DFT results

| Formula | Case | Method | Remark | Removal energy (at the easiest site found, with any ligands taken from the surface) [eV] |
|---|---|---|---|---|
| initially clean Si(111)-(2×2) adatom–rest-atom surface after adsorption of 5.2 Cl atoms per nm² | removal of one surface atom as SiCl(g), surface area of 1.53 nm² per cell | RPBE//r²SCAN+rVV10 | not checked against measurements; a rebuilt layer, which a real surface needn't reach; an upper bound | 3.17 |
| initially bare hexagonal La2O3(0001), after adsorbing 3.3 HF per nm² | removal of one surface atom as LaF3(g), 1.20 nm² cell | RPBE//r²SCAN+rVV10 | not checked against measurements; a rebuilt layer, which a real surface needn't reach; an upper bound | 5.87 |
| initially unpassivated In0.5Ga0.5As(110) with chlorine adsorbed to an areal density of 11.0 atoms/nm² | removal of one surface atom as AsCl3(g), surface area of 1.46 nm² per cell | RPBE//r²SCAN+rVV10 | not checked against measurements; a rebuilt layer, which a real surface needn't reach; an upper bound; the alloy is an ordered stand-in | 0.66 |
| Br/Mo(100) with 10.1 Br atoms nm⁻² adsorbed on the originally clean surface | removal of one surface atom as MoBr4(g), surface area of 0.79 nm² per cell | RPBE//r²SCAN+rVV10 | not checked against measurements; an upper bound; r2SCAN+rVV10's magnetism here may be an artefact | 1.85 |
| initially bare bixbyite In2O3(111), after adsorbing 5.1 HBr per nm² | removal of one surface atom as H2O(g), 1.78 nm² cell | RPBE//r²SCAN+rVV10 | not checked against measurements; a rebuilt layer, which a real surface needn't reach; an upper bound | 0.55 |
| initially bare NbN(100) with 10.3 N per 100 Å² replaced by O | removal of one surface atom as NbO2(g), surface area of 0.78 nm² per cell | r²SCAN+rVV10 | not checked against measurements; a rebuilt layer, which a real surface needn't reach; an upper bound | 6.59 |
| rearranged, fluorinated (-111) surface of monoclinic HfO2 with fluorine on it, after adsorbing 1.5 molecules of HF per square nanometer | removal of one surface atom as HfF4(g), surface area of 1.31 nm² per cell | HSE06//r²SCAN+rVV10 | not checked against measurements; a rebuilt layer, which a real surface needn't reach; an upper bound | 2.10 |
| surface obtained by adsorbing 4.6 HBr per nm² on the bare (111) face of bixbyite-structured Y2O3 | removal of one surface atom as YBr3(g), surface area of 1.94 nm² per cell | HSE06//r²SCAN+rVV10 | not checked against measurements; a rebuilt layer, which a real surface needn't reach; an upper bound | 5.35 |
| initially bare Pd(111), after adsorbing 3.8 O per nm² | removal of one surface atom as PdO(g), 0.79 nm² cell | r²SCAN+rVV10 | not checked against measurements; an upper bound; its electronic state is in doubt; r2SCAN+rVV10's magnetism here may be an artefact | 6.25 |
| tetragonal SrTiO3(001), SrO-ended, hydroxylated and restructured, bearing OH bridged between two Sr as well as lattice OH, with 1.7 OH nm⁻² replaced by Cl | removal of one surface atom as SrCl2(g), surface area of 1.21 nm² per cell | r²SCAN+rVV10 | not checked against measurements; an upper bound | 4.81 |
| O/Nb(110) with 9.8 O atoms nm⁻² adsorbed on the originally clean surface | removal of one surface atom as Nb(g), surface area of 0.92 nm² per cell | RPBE//r²SCAN+rVV10 | not checked against measurements; an upper bound | 5.93 |
| initially unpassivated ZrN(100) with bromine adsorbed to an areal density of 4.8 atoms/nm² | removal of one surface atom as ZrBr(g), surface area of 0.84 nm² per cell | RPBE//r²SCAN+rVV10 | not checked against measurements; an upper bound | 7.02 |
| Br/Rh(100) with 3.5 Br atoms nm⁻² adsorbed on the originally clean surface | removal of one surface atom as Rh(g), surface area of 1.15 nm² per cell | r²SCAN+rVV10 | not checked against measurements; an upper bound; its electronic state is in doubt | 6.30 |
| initially adsorbate-free anatase TiO2(001) with 3.1 × 10¹⁴ O atoms/cm² replaced, 2 Br for each O | removal of one surface atom as TiBr4(g), surface area of 1.28 nm² per cell | RPBE//r²SCAN+rVV10 | not checked against measurements; a rebuilt layer, which a real surface needn't reach; an upper bound; the starting surface has a lower form | 0.44 |
| fluorinated α-Al2O3(0001) (15.3 bridging F/nm²) after adsorption of 4.4 HF/nm² | removal of one surface atom as AlF3(g), surface area of 1.37 nm² per cell | HSE06//r²SCAN+rVV10 | not checked against measurements; a rebuilt layer, which a real surface needn't reach; an upper bound | 2.58 |
| slab of GaN(0001) passivated with OH on ¾ of its uppermost Ga atoms and H2O on the remaining ¼, at an added HCl coverage of 3.8 per nm² | removal of one surface atom as NH3(g), surface area of 1.05 nm² per cell | r²SCAN+rVV10 | not checked against measurements; a rebuilt layer, which a real surface needn't reach; an upper bound; the polar slab has an unscreened field; the starting surface has a lower form | 1.47 |
| initially unpassivated GaAs(110) with hydrogen adsorbed to an areal density of 13.3 atoms/nm² | removal of one surface atom as GaH3(g), surface area of 1.35 nm² per cell | rev-vdW-DF2//r²SCAN+rVV10 | not checked against measurements; a rebuilt layer, which a real surface needn't reach; an upper bound | 1.94 |
| initially unpassivated TiN(100) with iodine adsorbed to an areal density of 2.8 atoms/nm² | removal of one surface atom as TiI(g), surface area of 0.71 nm² per cell | r²SCAN+rVV10 | not checked against measurements; an upper bound | 7.80 |
| initially adsorbate-free p(2×2) buckled-dimer Si0.5Ge0.5(100), bearing 6.5 adsorbed O atoms per nm² | removal of one surface atom as Ge(g), surface area of 1.23 nm² per cell | RPBE//r²SCAN+rVV10 | not checked against measurements; a rebuilt layer, which a real surface needn't reach; an upper bound; one random arrangement of the alloy | 4.69 |
| N/Ru(10-10) with 6.5 N atoms nm⁻² adsorbed on the originally clean surface | removal of one surface atom as Ru(g), surface area of 0.92 nm² per cell | RPBE//r²SCAN+rVV10 | not checked against measurements; an upper bound; its electronic state is in doubt; r2SCAN+rVV10's magnetism here may be an artefact | 6.79 |
| Ge(100) slab with S surface coverage of 9.4 atoms per square nanometre, built from the bare p(2×2) surface with buckled dimers | removal of one surface atom as Ge(g), surface area of 1.28 nm² per cell | RPBE//r²SCAN+rVV10 | not checked against measurements; a rebuilt layer, which a real surface needn't reach; an upper bound | 4.24 |
| rearranged form of amorphous SiO2 with free OH, after adsorbing 5.5 HCl per nm² | removal of one surface atom as H2O(g), 1.45 nm² cell | RPBE//r²SCAN+rVV10 | not checked against measurements; a rebuilt layer, which a real surface needn't reach; an upper bound; one patch of a glass that a learned potential made | 0.92 |
| initially clean Cu2O(111) with 4.8 adsorbed HCl molecules per nm² | removal of one surface atom as CuCl(g), surface area of 1.24 nm² per cell | RPBE//r²SCAN+rVV10 | not checked against measurements; a rebuilt layer, which a real surface needn't reach; an upper bound | 1.71 |
| initially bare Au(111), after adsorbing 1.1 Cl per nm² | removal of one surface atom as Au(g), 0.87 nm² cell | r²SCAN+rVV10 | not checked against measurements; an upper bound | 4.27 |
| hydroxylated MgO(111), with 13.1 bridging OH per nm², after replacing 13.1 OH per nm² by Br | removal of one surface atom as MgBr2(g), 0.92 nm² cell | RPBE//r²SCAN+rVV10 | not checked against measurements; a rebuilt layer, which a real surface needn't reach; an upper bound | 1.24 |